Zn_Hf defect near the interface between amorphous HfO₂ and the amorphous InGaZn₄O₇ beneath it, at a depth of 4.7 Å in amorphous HfO₂ from interface 1, 7-fold coordinated by O / HISS (remark: one site in one model; shallow levels aren't counted; its depth differs with its charge) / energetically favored charge state with the Fermi level at the top of the valence band of amorphous InGaZn₄O₇: 0.00 e / q(E_F = E_CBM), a-InGaZn₄O₇: -2 e
Sn on Zn's site with added H near the interface of amorphous Al2O3 on amorphous InGaZn4O7, 0.3 Å into the amorphous InGaZn4O7 from interface 1 / DFT (r2SCAN) (remark: one site in one model; shallow levels aren't counted; its depth differs with its charge) / energetically favored charge state with the Fermi level at the top of the valence band of amorphous InGaZn₄O₇: 3 e / q(E_F = E_CBM), a-InGaZn₄O₇: 1 e